Computed values

Crystal	Space group	System	Method	Remark	min. optical phonon freq. at Γ (imag. as negative) [cm-1]
ScPtNiSi$_{2}$ (scandium platinum nickel silicide)	I4mm, #107	-	MACE-MPA-0 (machine-learned potential)	-	113.3
Fe-Co-Pd-Mn compound FeCoPdMn	Pmmm, #47	-	PET-OMat-S (machine-learned potential)	-	115.2
ordered Ga$_{0.5}$Al$_{0.5}$As	P3m1, #156	-1% biaxial strain in the (0001) plane	GFN1-xTB (tight binding)	-	41.97
Sr$_{2}$TiMnO$_{6}$ (strontium titanium manganese oxide)	P4/mmm, #123	-	PET-OMat-S (machine-learned potential)	not the ground state	-37.39
TaNb3As2Sb2	Pmm2	-	SevenNet-l3i5 (machine-learned potential)	-	45.00
Ru$_{4}$Pb$_{3}$Si (ruthenium lead silicide)	R3, #146	-	PET-MAD-S 1.6 (machine-learned potential)	-	64.63
In-Mg-Pb compound In$_{2}$MgPb	P6$_{3}$/mmc, #194	-	MACE-MPA-0 (machine-learned potential)	-	-60.45
In3AlP4	R3m	+2% biaxial strain in the (0001) plane, other dimensions held	PBEsol	-	46.53
Zr$_{2}$AsN$_{2}$	I4/mmm, #139	at 2 GPa	PET-OMat-S (machine-learned potential)	-	39.33
CuPt-ordered In$_{0.5}$Ga$_{0.5}$Sb	-	-	PBE	-	35.39
CsPbClI$_{2}$	Pmmm, #47	-	PBE	-	-30.53
Sr$_{2}$ZrRuO$_{6}$ (strontium zirconium ruthenium oxide)	I4/m, #87	-	MACE-MPA-0 (machine-learned potential)	-	-44.46
alpha-LiAlO$_{2}$	-	-	vdW-DF-C09	-	279.9
CsBaI$_{3}$ (cesium barium iodide)	Pm$\bar{3}$m, #221	-	AM05	-	-29.66
LiFeN (lithium iron nitride)	P6$_{3}$mc, #186	-1.5% uniaxial strain along [0001]	vdW-DF-C09	-	75.77
CdTiPAs	R3m, #160	+1% biaxial strain in the (0001) plane	PBEsol	-	50.01
Zn2SeTe	P3m1	-0.5% biaxial strain in the (11-20) plane	Stillinger-Weber (force field)	-	76.07
ZnAl	R-3m	+1% biaxial strain in the (0001) plane	PET-OMAD-S (machine-learned potential)	-	154.0
Li$_{2}$HgSiTe$_{4}$	I$\bar{4}$2m, #121	-	PBEsol	-	29.88
Bi$_{2}$O$_{2}$Se	I4/mmm, #139	-1.6% uniaxial strain along [001]	PBE+D3(BJ)	-	55.87
CdZn$_{2}$O$_{3}$ (cadmium zinc oxide)	P6$_{3}$mc, #186	+1.6% uniaxial strain along [0001]	PBEsol	-	29.88
LaLuO$_{3}$ (lanthanum lutetium oxide)	P3m1, #156	-0.8% biaxial strain in the (0001) plane	PBEsol	-	100.2
ordered HgSe$_{0.2}$Te$_{0.8}$	Imm2, #44	-	Stillinger-Weber (force field)	-	32.28
SrAuSi$_{3}$ (strontium gold silicide)	I4mm, #107	-	PET-MAD-S 1.6 (machine-learned potential)	-	99.90
In2Al2P3Sb	Pm	-	MACE-MPA-0 (machine-learned potential)	-	43.78
KAu$_{3}$NI	P3m1, #156	-	PET-OMAD-S (machine-learned potential)	-	34.89
SnZn$_{4}$SeTe$_{4}$	Cm, #8	-	PET-OMAD-S (machine-learned potential)	-	-51.80
Nb-W compound NbW$_{2}$	I4/mmm, #139	-0.8% biaxial strain in the (001) plane	PET-MAD-S 1.6 (machine-learned potential)	-	140.2
SnGeSi$_{4}$	Imm2, #44	-2.25% biaxial strain in the (001) plane, other dimensions held	GFN1-xTB (tight binding)	-	34.34
cubic WO$_{3}$	-	-1% uniaxial strain along [110]	PBE	-	-310.2
Si$_{2}$CSn	Pmm2, #25	-	PBE	-	140.1
Au-Sc-Ag compound AuScAg$_{2}$	Fm$\bar{3}$m, #225	on the lattice of AuScZn2	PBE	-	137.1